- breaking of the Si–O bond in the SiO2 model compound Si(OSiH3)2F-OSiH3 by the HO2⁻ ion (its O–O bond remaining unbroken) under aqueous conditions, extra explicit waters: 3, etchant: 1 M, mechanism: associative: r2SCAN-D4/SMD//B3LYP-D4 (remark: this method missed its lab check) Gibbs energy barrier at 25 °C (largest rise from the reactants or any minimum reached first, even off the path) 64.1 kJ/mol, log10 of the Eyring rate per bond in s⁻¹ (25 °C, 1 mol/L of etchant) 1.6
- monoclinic InGaZnO4 (#10), substitutional Al impurity at the Ga site neighboring a Zn vacancy defect (Al_Ga–Vac_Zn), Ga/Zn row ordering, -1 charge state, spin-1/2, near-C1 symmetry: HSE06 (remark: this charge is never the stable one) net spin on all the Al atoms 0.00 electrons, net spin on all the Ga atoms -0.01 electrons, net spin on all the In atoms 0.00 electrons, net spin on all the O atoms 1.01 electrons, net spin on all the Zn atoms 0.01 electrons
- second transition state in the aqueous cleavage of the W-O bond of WO2(OH)-OWO2OH (a cluster model of WO3) by NH2OH (by its O), 3 further explicit waters, etchant at 1 mol/L, a path on which the metal first binds the new group; at this point: H transfer: ωB97M-V/SMD//B3LYP-D4 W-O Wiberg bond order (bond to the leaving group) 0.62, intrinsic atomic orbital charge on the central W 2.08 e, intrinsic atomic orbital charge on the leaving O -0.90 e
- dissociative electron ionisation of an isolated PI2 molecule giving neutral PI, I⁺ and 2 outgoing electrons: PBE0-D3(BJ)//ωB97X-D3(BJ) (remark: not checked against measurements) thermochemical threshold energy at 0 K 12.48 eV
- atomic I adsorbed on Si-terminated C54-TiSi2(111): rev-vdW-DF2 (remark: this method missed its lab check on binding energies) harmonic free energy of adsorption at 10 Pa (200 °C) -1.48 eV, harmonic free energy of adsorption at 10 Pa (300 °C) -1.28 eV, harmonic free energy of adsorption at 10 Pa (400 °C) -1.08 eV
- amorphous indium-gallium oxide (1:2 In:Ga), In atom (neighbours O at 2.09, 2.10, 2.16, 2.16 and 2.19 Å; nearest metal Ga at 3.33 Å; 4.75 Å from the defect) at an O vacancy (charge +1; the missing O was bonded to 1 In and 2 Ga; nearest metals Ga at 1.8 Å, Ga at 1.9 Å, In at 2.0 Å, Ga at 3.0 Å and Ga at 3.3 Å): r²SCAN (remark: not checked against measurements; a learned potential made the glass; this method's Ga and In couplings were 30 to 70% too small in two measured radicals; the isotropic part lacks core polarization; this form is never the stable one in HSE06) isotropic ¹¹⁵In hyperfine coupling 80.0 MHz, principal ¹¹⁵In hyperfine value (smallest in size) 78.6 MHz, principal ¹¹⁵In hyperfine value (middle in size) 79.0 MHz, principal ¹¹⁵In hyperfine value (largest in size) 82.5 MHz
- gaseous SbHF2, name: difluorohydridoantimony: binary-encounter-Bethe (BEB) theory on Hartree-Fock orbitals with an ωB97M-V threshold (remark: not checked against measurements) electron-impact ionization rate coefficient (Maxwellian electrons, kT = 2 eV) 8.5e-17 m³/s, electron-impact ionization rate coefficient (Maxwellian electrons, kT = 3 eV) 7.7e-16 m³/s, electron-impact ionization rate coefficient (Maxwellian electrons, kT = 5 eV) 5.6e-15 m³/s, electron-impact ionization rate coefficient (Maxwellian electrons, kT = 10 eV) 3.3e-14 m³/s
- am-Ga2O3, O atom (of those within 4 Å) whose 1s level changes most at an O vacancy holding one H (charge -1; with two electrons trapped on metals): LAK ΔSCF on r2SCAN geometries (remark: not checked against measurements; a learned potential made the glass; without the cell's charged background, about 0.2 eV higher per unit of positive charge; some sites include a lasting rearrangement of the glass; most sites are probably less stable than at charge +1) core-level O 1s binding-energy shift (relative to its element's mean in the defect-free film, mean over 12 sites) -0.40 eV, core-level O 1s binding-energy shift (relative to its element's mean in the defect-free film, lowest of 12 sites) -1.11 eV, core-level O 1s binding-energy shift (relative to its element's mean in the defect-free film, highest of 12 sites) 0.54 eV
- quartz (SiO2) (#154), substitutional C impurity at the O site (C_O), charge -1, spin 1/2, about C1 symmetry, nucleus: O with 2 Si at 1.59 to 1.65 Å, 2.82 Å from the atom with the most spin: HSE06 principal ¹⁷O hyperfine value (smallest in size) -12.0 MHz, principal ¹⁷O hyperfine value (middle in size) -12.2 MHz, principal ¹⁷O hyperfine value (largest in size) -22.6 MHz, core-polarization part of the isotropic ¹⁷O hyperfine coupling 2.39 MHz
- oxidative attack of H2O2 on the Ge–Si bond of the GeH(OH)2–SiH3 cluster model of SiGe in water, +3 explicit H₂O, c(etchant) = 1 mol/L, stepwise oxidation, alternative to the most favorable path found: ωB97M-V/C-PCM//B3LYP-D4 (remark: this method missed its lab check; rough, as a constrained structure stands in for a saddle; ωB97M-V's barriers for Ge and SiGe are far above those from measured etch rates) Gibbs energy barrier at 25 °C (largest rise from the reactants or any minimum reached first) 92.7 kJ/mol
- isolated neutral Cs–Pb diatomic system, lowest electronic state found, relative to the separated-atom limit: scalar-relativistic LDA (remark: not checked against measurements) interaction energy (0.9 Å apart) 607.8 eV, interaction energy (1 Å apart) 387.6 eV, interaction energy (1.1 Å apart) 252.0 eV
- polar orthorhombic (Pca21) Hf0.5Zr0.5O2 with Y on 18.8% of the cation sites and compensating vacancies on 4.69% of the O sites, zero external stress, one Hf13Zr13Y6O61 SQS supercell, one domain, index 1 for the long axis and 3 for the polar axis, pointing along P relative to fluorite: LDA (remark: not checked against measurements; the polar phase is strongly distorted; a more distorted form of the stress-free polar phase is lower) elastic constant C11 319 GPa, elastic constant C22 392 GPa, elastic constant C33 374 GPa, elastic constant C23 135 GPa, elastic constant C13 108 GPa, elastic constant C12 141 GPa
- gaseous Ti(CH3CH(CH3)O)F3: ωB97X-D3(BJ) dipole moment 3.76 D
- solid C9H27ClGe4 (SMILES [CH3][Ge]([CH3])([CH3])[Ge]([Cl])([Ge]([CH3])([CH3])[CH3])[Ge]([CH3])([CH3])[CH3]), molecular crystal, space group Pa-3, 8 formula units per primitive cell, hypothetical packing copied from the Si analogue: rev-vdW-DF2 (remark: this method missed its lab check on differences between like compounds; this functional's sublimation energies depend on the pseudopotentials) static sublimation energy (no vibrations) 102.4 kJ/mol, sublimation enthalpy at 298 K (estimated as the static energy minus 2RT) 97.4 kJ/mol, energy to separate the crystal into unrelaxed molecules 108.2 kJ/mol, energy change of a free molecule on relaxing from its shape in the crystal -5.8 kJ/mol
- the gas-phase protolysis RuCl4 + CH3OH → Ru(CH3O)Cl3 + HCl: r2SCAN-D4//ωB97X-D3(BJ) (remark: the same calculation in ωB97M-V missed its lab check on transition metals' reaction enthalpies; a ground state's spin is unsure) reaction enthalpy at 298 K 16.4 kJ/mol
- gaseous OsOF4, name: tetrafluorooxoosmium: ωB97M-V//ωB97X-D3(BJ) electronic energy of the triplet relative to the singlet 0.53 eV
- unsupported (010) thin film of brookite-phase TiO2 with 6 cation layers, bare slab, Miller indices for a 9.2 × 5.4 × 5.1 Å cell: r2SCAN on r2SCAN+rVV10 geometries (remark: not checked against measurements; these methods wrongly put other TiO2 phases below rutile) energy relative to the bulk rutile (P42/mnm) phase 230.5 meV per cation, energy of the crystal that it was cut from relative to the bulk rutile (P42/mnm) phase -28.7 meV per cation
- clean (0001) surface of ruthenium, reaction MoO2Cl2 → MoO2Cl* + Cl* at a full inhibitor layer of ethanol (bound by EtOH → C2H5O* + ½ H2; 5.7 per nm²), 1.57 nm² supercell, gas pressure 10 Pa: transition-state theory on r2SCAN+rVV10 (remark: not checked against measurements; from a constrained structure, not a true saddle; the adsorbed precursor is ionized, so this holds only at about one per cell; the inhibitors move aside, over an unknown barrier; the top may be a constrained point on the way into the layer; with estimated vibrations) log10 of the net rate per site in s⁻¹, ignoring competing reactions (250 °C) -0.6, log10 of the net rate per site in s⁻¹, ignoring competing reactions (400 °C) -0.6, log10 of the net rate per site in s⁻¹, ignoring competing reactions (550 °C) -0.6
- isolated neutral H–Sn diatomic system, lowest-lying state found, rV(r)/(Z_1Z_2) in atomic units: scalar-relativistic r2SCAN (remark: not checked against measurements) screening function (0.6 Å apart) 0.0560, screening function (0.7 Å apart) 0.0398, screening function (0.8 Å apart) 0.0284, screening function (0.9 Å apart) 0.0195, screening function (1 Å apart) 0.0125, screening function (1.1 Å apart) 0.00706
- O vacancy with 2 N in place of 2 O beside it near the interface of amorphous HfO2 on amorphous InGaZn4O7, distance from interface 1 into the amorphous InGaZn4O7: 0.6 Å: HSE06 (remark: one site in one model) net spin moment (charge state -2) 0.00 μB
- reaction AlH2(iPr-amd)* → AlH2* + iPr-amd* on Cu(111), iPr-amd: N,N'-diisopropylacetamidinate: optB88-vdW//rev-vdW-DF2 (remark: this method puts whole depositions too far uphill) reaction energy (each species adsorbed separately) 1.31 eV
- AlN (#186), ordered alloy with Sc substituting for 1 of 2 Al atoms, WZ, AlScN2 cell, P3m1, net charge 0, full Sc (0001) planes, pure shear on the (10-10)[-12-10] slip system, other σ_ij relaxed: r²SCAN strain energy (at 17.5% shear strain) 73.3 meV/atom, strain energy (at 19.2% shear strain) 84.0 meV/atom, strain energy (at 21% shear strain) 93.6 meV/atom
- trigonal Ta2C (#164), H bound to the Ta vacancy, H coordinated by 3 Ta, vacancy formation energy included, H referenced to gas-phase H2 and removed Ta to elemental Ta: PBEsol on rescaled r2SCAN geometries (remark: not checked against measurements) solution energy (without zero-point energy) 4.48 eV, solution energy (with zero-point energy from r2SCAN) 4.55 eV
- amorphous In-Ga-Zn oxide (In:Ga:Zn = 2:2:1), Ga atom (with a share of the trapped electrons; neighbours O at 1.95, 2.03 and 2.03 Å; nearest metal Zn at 2.50 Å; 2.89 Å from the defect) at interstitial H (charge -1; as a hydroxyl; nearest metals Zn at 2.5 Å, In at 2.7 Å, In at 2.8 Å, Ga at 2.9 Å and Zn at 2.9 Å): r²SCAN (remark: not checked against measurements; a learned potential made the glass; it may ionize in a larger cell; metals trap two of the electrons, and in HSE06 such forms are almost never as stable as charge +1; includes a lasting rearrangement of the glass; without the cell's charged background, about 0.2 eV higher per unit of positive charge; with the core hole its sign may differ) initial-state Ga 1s binding-energy shift (relative to its element's mean in the defect-free film) 0.03 eV, initial-state Ga 1s binding-energy shift (relative to the same atom without the defect) 0.14 eV
- gaseous NHEt, name: ethylaminyl radical: PBE0-D3(BJ)//ωB97X-D3(BJ) (remark: not checked against measurements) vertical ionization energy 10.12 eV, adiabatic ionization energy (the cation is rearranged) 5.39 eV, vertical electron affinity 0.24 eV, anion vertical detachment energy 0.45 eV
- the gas-phase ion-pair formation e⁻ + IrMe(CO)2 → Ir(CO)2⁻ + CH3⁺ + e⁻: r2SCAN-D4//ωB97X-D3(BJ) (remark: not checked against measurements) thermochemical threshold energy at 0 K 10.27 eV
- Mo, Rh on a lattice site (Rh_Mo): RPBE (remark: the same calculation in PBEsol missed its lab check) isotropic principal value of the elastic dipole (positive if it expands the crystal) -2.2 eV
- gaseous W(C2Me2)(CO)4⁺, doublet, cation of: (2-butyne)tetracarbonyltungsten: ωB97X-D3(BJ) shortest W-C distance (center to ligand) 2.058 Å, longest W-C distance (center to ligand) 2.090 Å, smallest C-W-C angle 87 degrees, largest C-W-C angle 169 degrees, smallest C-W-C2Me2 angle 95 degrees, largest C-W-C2Me2 angle 124 degrees
- zinc-blende SiC, substitutional O impurity at the C site neighboring a Si vacancy defect (O_C–Vac_Si), 3C polytype, charge 0, spin 1, about C3v symmetry, nucleus: Si with 4 C at 1.88 to 1.89 Å, 4.66 Å from the atom with the most spin, mean of 6 alike: PBEsol on HSE06 geometries net spin on the atom (in its Voronoi cell) 0.005 electrons
- hydrogenated amorphous silicon, with 10% H (modelled as H12Si108), one H2 molecule, at one cell's lowest site, centred 2.89 Å from the nearest atom of the undisturbed glass, closest contact H to Si 2.66 Å: r2SCAN on r2SCAN+rVV10 geometries (remark: not checked against measurements; a learned potential made the glass) solution energy (from the free gas, negative if bound) 0.12 eV
- isolated neutral Zn–Sr diatomic system, lowest electronic state found, relative to the separated-atom limit: scalar-relativistic ωB97M-V (remark: not checked against measurements) interaction energy (2 Å apart) 5.149 eV, interaction energy (2.2 Å apart) 3.252 eV, interaction energy (2.4 Å apart) 2.096 eV, interaction energy (2.6 Å apart) 1.216 eV, interaction energy (2.8 Å apart) 0.674 eV, interaction energy (3 Å apart) 0.349 eV
- dimerized Si(100)-(2×1) with one terminal Si-Cl bond per dimer atom, etch step (*Si)2(*SiCl)SiCl + Br2(g) → (*Si)2SiBrCl + *SiBrCl (Br2 breaking the Si-Si dimer bond), in-plane cell area of 1.18 nm²: transition-state theory on rev-vdW-DF2//r2SCAN+rVV10 (remark: r2SCAN+rVV10 missed its lab check on barriers; a lower path may exist) log10 of the rate of crossing the barrier in s⁻¹ (from the gas at 1 Torr, per free site, 25 °C) -4.7, log10 of the rate of crossing the barrier in s⁻¹ (from the gas at 1 Torr, per free site, 250 °C) -1.8, log10 of the rate of crossing the barrier in s⁻¹ (from the gas at 1 Torr, per free site, 600 °C) -0.1, log10 of the rate constant of crossing the barrier in s⁻¹ (from the adsorbed state, 25 °C) 2.7, log10 of the rate constant of crossing the barrier in s⁻¹ (from the adsorbed state, 250 °C) 6.7